Task: estimate the ωB97X-D3(BJ) result for the product complex of the gas-phase ligand exchange PtH(CH3)(cod) + BH3 → PtH2(cod) + BH2CH3 (singlet; cod: 1,5-cyclooctadiene).
Answer: B–C distance (bond formed in the reaction) 1.60 Å and MBO of the B–C bond that forms in the reaction 1.17

Task: estimate the ωB97X-D3(BJ) result for the TS for the homogeneous vapor-phase exchange of ligands that converts SiH<sub>2</sub>ClCH<sub>3</sub> and BH<sub>3</sub> into SiH<sub>3</sub>Cl and BH<sub>2</sub>CH<sub>3</sub> (reaction path with 2S+1 = 1).
Answer: r(B–C) for the bond being formed 1.71 Å and Mayer bond order (MBO) of the B–C bond being formed 0.78

Task: estimate the ωB97X-D3(BJ) result for the gas-phase ligand exchange B(CH2CH3)(CH3)2 + Zn(C2H5)2 → B(CH2CH3)2(CH3) + Zn(C2H5)(CH3).
Answer: length of the new boron–carbon bond in the first reaction product 1.58 Å, Mayer's bond order for the new boron-carbon bond in the first-listed product 1.12, first product's Hirshfeld charge on boron 0.19 e, d(Zn–C) of the new bond in the second product 1.94 Å, Mayer's bond order for the new zinc-carbon bond in the second-listed product 1.01 and Hirshfeld partial charge q(Zn) in the second product 0.48 e